Computed values

Mg5PtZn4 (P4/mmm, no. 123), aluminum on the magnesium site (Al_Mg) (next to 6 Mg and 8 Zn), substituted fraction x = 1/20
functional: PET-OMat-S (machine-learned potential)
substitutional energy: 0.1 eV

Hf2Zr2SSe7 (P3m1, no. 156), tellurium on the selenium site (Te_Se) (site 2 of 7), substituted fraction x = 1/28
functional: TM
remark: doubtful: it includes the strain energy of another functional's geometry
substitutional energy: 0.8 eV